Calculated properties

B4NP2As (Cm) by MACE-MPA-0 (machine-learned potential) => G_Hill 100.2 GPa, Hill Young's modulus EH 252.5 GPa, νH 0.259, Vickers hardness (empirical model) 15.14 GPa, longitudinal wave speed cL in a polycrystal 9.099 km/s, S-wave velocity of the polycrystalline material 5.186 km/s
Rb2NaRhI6 (rubidium sodium rhodium iodide) (P-3m1) by PET-MAD-S 1.6 (machine-learned potential) => G_Hill 4.05 GPa, Hill Young's modulus EH 10.59 GPa, C11 22.23 GPa, C12 6.72 GPa, C13 2.21 GPa, C33 17.04 GPa
Mg2AgGaTe4 (magnesium silver gallium telluride) (I-42m) by PET-OMAD-S (machine-learned potential) => G_Hill 14.58 GPa, Hill Young's modulus EH 38.86 GPa, C11 52.12 GPa, C12 32.76 GPa, C13 32.11 GPa, C33 51.20 GPa
Sc2Ir3Ga (R-3m) by PET-OMat-S (machine-learned potential) => G_Hill 73.95 GPa, Hill Young's modulus EH 195.3 GPa, C11 307.9 GPa, C12 111.8 GPa, C13 119.1 GPa, C33 313.0 GPa
Mg6HgS6Se (R3m) by PET-OMat-S (machine-learned potential) => G_Hill 18.11 GPa, Hill Young's modulus EH 48.69 GPa, C11 81.29 GPa, C12 39.96 GPa, C13 35.13 GPa, C33 86.62 GPa
LaYPd2O5 (lanthanum yttrium palladium oxide) (Pm) by PBEsol => G_Hill 52.19 GPa, Hill Young's modulus EH 140.1 GPa, Γ-point frequency of the computational cell's topmost phonon branch 598.2 cm-1, ΔE_mix vs. P42/m La2Pd2O5 and P42/m Y2Pd2O5 7.618 meV atom⁻¹, νH 0.342, longitudinal wave speed cL in a polycrystal 5.413 km/s
cotunnite-type PbBr2 (Pnma), at 4 GPa by r2SCAN => G_Hill 14.35 GPa, Hill Young's modulus EH 39.08 GPa, νH 0.362, longitudinal wave speed cL in a polycrystal 3.013 km/s, S-wave velocity of the polycrystalline material 1.402 km/s
SrBaSi (strontium barium silicide) (P4_2/mmc) by PBEsol => G_Hill 12.32 GPa, Hill Young's modulus EH 31.82 GPa, C11 41.39 GPa, C12 23.41 GPa, C13 11.85 GPa, C33 51.11 GPa